Calculated properties

RPBE run on dicopper antimonide (P4/nmm) (remark: not checked against measurements) finished: λ = 0.388, λ_tr along the a axis = 0.422, λ_tr,c = 0.372, logarithmic average phonon frequency ω_log = 10.1 meV
DFT-LDA run on tetragonal P42/nmc HfO₂ with Al and Ta substituting 6.25% and 6.25% of the cations, respectively, clamped to the polar phase's (001) plane at -2% biaxial strain, in its own lowest orientation, one quasi-random Hf28Al2Ta2O64 cell (remark: the same calculation in r2SCAN+rVV10 missed its lab check; the tetragonal cell is distorted, and is tetragonal only on average) finished: orientationally averaged static dielectric constant, clamped cell = 24.6, static ε_33^S/ε_0 (axis 3 along both the film normal and the fourfold axis) = 18.0, minimum principal static dielectric constant (clamped, constant strain) = 17.8, middle eigenvalue of the static dielectric tensor at fixed strain = 26.1, ε_max^S (static, largest principal value) = 29.9
r²SCAN+rVV10 run on initially bare Ir(111), after adsorbing 11.8 Br per nm², 0.76 nm² cell (remark: a rebuilt layer, which a real surface needn't reach) finished: back bonds broken per computational cell = 9
r2SCAN meta-GGA run on zinc monoxide (P6₃mc), 30° Shockley partial dislocation on the basal plane, Burgers vector 1/3⟨1-100⟩, line along ⟨11-20⟩, glide plane (0001), core structure: glide set, unreconstructed, dipole array with cores 15 Å apart (remark: not checked against measurements) finished: lower end of the bond-angle range at the Zn core = 96 °, upper limit of the bond-angle range at the Zn core = 131 °, min. ΔV_Voronoi/V_bulk, Zn core = -2.1 %, maximum Voronoi volumetric strain of an atom at the Zn core, relative to bulk = 14.3 %
PBE0-D3(BJ) on r²SCAN+rVV10 geometries run on SiO₂ in the amorphous state, one CO molecule (remark: not checked against measurements; a learned potential made the glass) finished: E(host + gas) − E(host) − E(free gas) at the most stable site (median of 5 cells) = -0.31 eV
r²SCAN with HSE06 band edges run on hafnium zirconate (Cmmm), Na atom occupying a Zr lattice site (NaZr), with the pure elements as reservoirs (remark: not checked against measurements) finished: defect formation enthalpy with the Fermi energy at midgap = 7.16 eV, most stable charge state with the Fermi level at midgap = -3 e
B2GP-PLYP-D3(BJ)//ωB97X-D3(BJ) run on ionizing electron–GeCl₃(OH) collision producing GeCl₃ + OH⁺ + 2e in the gas phase (remark: not checked against measurements) finished: thermochemical threshold at 0 K = 17.08 eV
r²SCAN+SOC run on Pt7Cu (Fm-3m) (remark: not checked against measurements) finished: squared Drude plasma energy = 39.0 eV²
optB86b-vdW on r²SCAN geometries run on tantalum(IV) carbide (Fm3̄m), neutral missing C atom (VC) (remark: not checked against measurements) finished: formation energy with μ_C = μ_C(diamond) = 0.60 eV
r2SCAN meta-GGA run on amorphous In-Ga-Zn-O (In:Ga:Zn = 1:4:1), Ga atom (bonded to 4 O at 1.79 to 1.87 Å), defect-free, quenched sample 2 (remark: such values missed their lab check; a learned potential made the glass; the sign means little, as η is near 1) finished: gallium-71 quadrupolar coupling C_Q = -15.3 MHz, asymmetry parameter η of the electric field gradient tensor = 0.91
CCSD(T)//ωB97X-D3(BJ) run on gaseous TiEtCl3, name: trichloro(ethyl)titanium (remark: not checked against measurements) finished: VIE = 10.11 eV, adiabatic ionization energy = 9.33 eV, VEA = 1.60 eV, EA_adiab = 2.09 eV, vertical detachment energy of the anion = 2.51 eV
DFT-LDA run on antipolar o-Hf₀.₅Zr₀.₅O₂ (Pbca) containing 12.5% Y and 6.25% Ti on a cation basis plus compensating V_O on 3.12% of the O sublattice, stress-free, one quasi-random Hf13Zr13Y4Ti2O62 cell (remark: not checked against measurements) finished: energy difference from the polar Pca2_1 phase, E − E(Pca2_1) = -2.5 meV per formula unit
HSE06 on r²SCAN geometries run on amorphous InGaZnO4 (cooled at 270 K/ps), O atom (bonded to 4 Zn; 2.83 Å from the defect) at an O vacancy holding one H (charge -1; as H on metal; the missing O was bonded to 1 In, 1 Ga and 2 Zn; nearest metals Ga at 1.9 Å, Zn at 2.1 Å, In at 2.3 Å, Ga at 2.4 Å and Zn at 2.5 Å) (remark: such values missed their lab check; a learned potential made the glass; metals trap two of the electrons, and in HSE06 such forms are almost never as stable as charge +1) finished: ¹⁷O quadrupole coupling constant (C_Q) = -2.00 MHz
r²SCAN + T-matrix and Boltzmann transport run on wurtzite gallium mononitride, Gd atom occupying a Ga lattice site (GdGa), neutral, 1e20 defects/cm³ (remark: this method missed its lab check) finished: average rate of phonon scattering by defects at 1 THz from bond-stiffness changes alone = 0.19 ns⁻¹, average rate of phonon scattering by defects at 1.5 THz from bond-stiffness changes alone = 1.1 ns⁻¹, average rate of phonon scattering by defects at 2 THz from bond-stiffness changes alone = 4.1 ns⁻¹, average rate of phonon scattering by defects at 3 THz from bond-stiffness changes alone = 52 ns⁻¹, average rate of phonon scattering by defects at 4 THz from bond-stiffness changes alone = 90 ns⁻¹, average rate of phonon scattering by defects at 6 THz from bond-stiffness changes alone = 24 ns⁻¹
r2SCAN meta-GGA run on (O₂)_i in amorphous In–Ga–Zn–O (In:Ga:Zn = 3:1:1), at a site beside a void where it rests at charge 0 as a triplet O2 molecule, with O bonded to no metal, and O bonded to no metal (remark: a learned potential made the glass; not checked against measurements, and a related check on crystals missed; one site in one model; includes a lasting rearrangement of the glass; in a larger cell the conduction band may take its electrons) finished: E_c − ε(0/-) = 0.08 eV
r2SCAN meta-GGA run on tin on gallium's site with extra hydrogen near the interface of amorphous SiO₂ on amorphous InGaZnO₄, model 2, 2.5 Å into the amorphous InGaZnO4 from interface 1 (remark: one site in one model; this method missed its lab check) finished: oxygen-hydrogen bond length, charge state +2 = 0.991 Å, harmonic O-H bond-stretching frequency, q = +2 = 3211 cm⁻¹, anharmonic O-H stretch wavenumber, charge state +2 = 2859 cm⁻¹, harmonic O-D bond-stretching wavenumber, charge state q = +2 = 2337 cm⁻¹, anharmonic O–D stretching-mode wavenumber (q = +2) = 2155 cm⁻¹